DFT results

With RPBE//rev-vdW-DF2, we obtain for bond scission in SiHCl₃* giving SiCl₃* + H* on Si-terminated tetragonal WSi₂(112) after adsorption of an additional 14.5 Si atoms nm⁻² (in-plane cell area 1.24 nm²) (remark: the search may have missed a lower arrangement of the layer) an energy of the transition state relative to the gas-phase reactant of 0.83 eV and an energy of the transition state less that on the clean surface, both relative to the gas of -0.04 eV.

With r2SCAN + T-matrix and Boltzmann transport, we obtain for a C interstitial defect (Cᵢ) in beta-Ga₂O₃ (C2/m) (charge state +4, free-carrier scattering neglected, defect concentration 1 × 10²⁰ cm⁻³, directionally averaged) (remark: this method missed its lab check on dopants that give free carriers; the defect's scattering is probably a little low) a lattice thermal conductivity at 300 K (free paths limited by boundaries to 20 nm) of 4.20 W/(m K), a lattice thermal conductivity at 300 K (free paths limited by boundaries to 100 nm) of 5.75 W/(m K) and a lattice thermal conductivity at 300 K (free paths limited by boundaries to 1000 nm) of 7.62 W/(m K).